First-principles data

bare rutile TiO2(110), top Ti atom (originally bonded to 5 O) carrying 1 acac (the surface has 1 H on its O atoms), 1.15 nm² cell | r2SCAN+rVV10 (remark: sensitive to the slab's thickness) | Bader charge of the Ti atom: 2.38 e | total Bader charge of the ligands: -0.53 e | outward displacement of the Ti atom: 0.24 Å | length of the Ti atom's shortest bond to the surface: 1.93 Å | number of the Ti atom's remaining bonds to the surface: 5